First-principles data

PET-OMat-S (machine-learned potential) run on Ti4CoIr3Sb4 (space group P-43m) finished: aggregate shear-wave velocity V_S = 2.465 km s⁻¹, elastic Debye temperature θ_D = 308.1 K
DFT (PBEsol) run on ordered Cd₂Sn₀.₅Si₀.₅O₄ (space group F4̄3m, no. 216) finished: aggregate shear-wave velocity V_S = 2.414 km s⁻¹, elastic Debye temperature θ_D = 346.4 K